We ran r²SCAN on an O atom (bonded to 1 Ga and 2 Zn; 3.05 Å from the defect) at interstitial H (charge +1; as a hydroxyl; nearest metals Ga at 2.3 Å, Ga at 2.5 Å, Zn at 2.6 Å, Ga at 2.6 Å and Zn at 3.1 Å) in a-Ga-Zn-O (cation ratio Ga:Zn = 5:1) (remark: such values missed their lab check; a learned potential made the glass) and found that its ¹⁷O quadrupolar coupling constant C_Q is 6.08 MHz and its electric-field-gradient (EFG) asymmetry η is 0.28. When an O atom (bonded to 2 In and 2 Zn; 3.20 Å from the defect) at interstitial H (charge +1; as a hydroxyl; nearest metals Zn at 2.3 Å, Zn at 2.4 Å, In at 2.5 Å, Zn at 2.5 Å and Zn at 2.6 Å) in a-In-Zn-O (cation ratio In:Zn = 1:2) is calculated with r²SCAN (remark: such values missed their lab check; a learned potential made the glass), the ¹⁷O quadrupolar coupling constant C_Q is -1.79 MHz and the electric-field-gradient (EFG) asymmetry η is 0.50. When an O atom (bonded to 3 Ga at 1.88 to 1.95 Å) in a-In-Ga-O (cation ratio In:Ga = 1:5) (defect-free, melt-quenched sample 6) is calculated with HSE06 on r2SCAN geometries (remark: such values missed their lab check; a learned potential made the glass), the ¹⁷O quadrupolar coupling constant C_Q is 6.24 MHz. When an O atom (bonded to 3 In and 1 Zn at 2.03 to 2.27 Å) in non-crystalline In–Ga–Zn oxide with [In]:[Ga]:[Zn] = 3:2:1 (defect-free, melt-quenched sample 8) is calculated with r²SCAN (remark: such values missed their lab check; a learned potential made the glass), the ¹⁷O quadrupolar coupling constant C_Q is 2.54 MHz and the electric-field-gradient (EFG) asymmetry η is 0.69. When an O atom (bonded to 1 In and 2 Ga; 3.00 Å from the defect) at interstitial H (charge -1; as H on metal; nearest metals Ga at 1.7 Å, In at 2.1 Å, Ga at 2.5 Å, Ga at 3.1 Å and Ga at 3.4 Å) in amorphous In-Ga oxide (In:Ga = 1:2) is calculated with LAK on r2SCAN geometries (remark: such values missed their lab check; a learned potential made the glass; usually not the lowest form at this charge), the ¹⁷O quadrupolar coupling constant C_Q is 3.77 MHz. When an O atom (neighbours Ga at 1.84 Å (which has 4 O), Ga at 1.85 Å (4 O), Ga at 2.10 Å (4 O); 2.41 Å from the defect) at interstitial H (charge -1; as H on metal; nearest metals Ga at 1.6 Å, Zn at 1.8 Å, Ga at 2.9 Å, Ga at 3.2 Å and Zn at 3.2 Å) in amorphous Ga-Zn oxide (Ga:Zn = 2:1) is calculated with LAK on r2SCAN geometries (remark: such values missed their lab check; a learned potential made the glass; usually not the lowest form at this charge), the ¹⁷O quadrupolar coupling constant C_Q is 5.91 MHz and the electric-field-gradient (EFG) asymmetry η is 0.66. We ran r²SCAN on an O atom (bonded to 2 In, 1 Ga and 2 Zn at 1.89 to 2.50 Å) in non-crystalline In–Ga–Zn oxide with [In]:[Ga]:[Zn] = 2:1:3 (defect-free, melt-quenched sample 5) (remark: such values missed their lab check; a learned potential made the glass) and found that its ¹⁷O quadrupolar coupling constant C_Q is 0.90 MHz and its electric-field-gradient (EFG) asymmetry η is 0.89. We ran HSE06 on r2SCAN geometries on an O atom (bonded to 1 In, 1 Ga and 2 Zn at 1.92 to 2.25 Å) in non-crystalline In–Ga–Zn oxide with [In]:[Ga]:[Zn] = 1:3:6 (defect-free, melt-quenched sample 6) (remark: such values missed their lab check; a learned potential made the glass; the sign means little, as η is near 1) and found that its ¹⁷O quadrupolar coupling constant C_Q is -2.54 MHz. When an O atom (bonded to 1 In and 2 Zn; 3.20 Å from the defect) at an O vacancy with one H 3.7 Å away (charge -1; as H on metal; the missing O was bonded to 2 In and 2 Zn; the metals nearest to the vacant site are Zn at 1.8 Å, In at 2.0 Å, Zn at 2.3 Å, In at 2.7 Å and In at 3.4 Å) in non-crystalline In–Ga–Zn oxide with [In]:[Ga]:[Zn] = 5:1:6 is calculated with r²SCAN (remark: such values missed their lab check; a learned potential made the glass; it may ionize in a larger cell; metals trap two of the electrons, and in HSE06 such forms are almost never as stable as charge +1), the ¹⁷O quadrupolar coupling constant C_Q is -4.02 MHz and the electric-field-gradient (EFG) asymmetry η is 0.78. When an O atom (bonded to 2 In and 2 Zn at 1.88 to 2.22 Å) in amorphous In-Ga-Zn oxide (In:Ga:Zn = 3:1:1) (defect-free, quenched sample 7) is calculated with r²SCAN (remark: such values missed their lab check; a learned potential made the glass; the sign means little, as η is near 1), the ¹⁷O quadrupolar coupling constant C_Q is 2.89 MHz and the electric-field-gradient (EFG) asymmetry η is 0.97. When an O atom (bonded to 3 In and 1 Zn; 3.29 Å from the defect) at interstitial H (charge -1; as a hydroxyl; nearest metals In at 2.6 Å, In at 2.8 Å, In at 2.8 Å, In at 2.8 Å and In at 2.8 Å) in a-In-Zn-O (cation ratio In:Zn = 5:1) is calculated with HSE06 on r2SCAN geometries (remark: such values missed their lab check; a learned potential made the glass; it may ionize in a larger cell; metals trap two of the electrons, and in HSE06 such forms are almost never as stable as charge +1; includes a lasting rearrangement of the glass), the ¹⁷O quadrupolar coupling constant C_Q is 2.79 MHz. When an O atom (bonded to 1 Ga and 2 Zn at 1.80 to 1.96 Å) (the lower in coupling of 2 such) in a-Ga-Zn-O (cation ratio Ga:Zn = 1:1) (defect-free, melt-quenched sample 7) is calculated with HSE06 on r2SCAN geometries (remark: such values missed their lab check; a learned potential made the glass; the sign means little, as η is near 1), the ¹⁷O quadrupolar coupling constant C_Q is 4.37 MHz.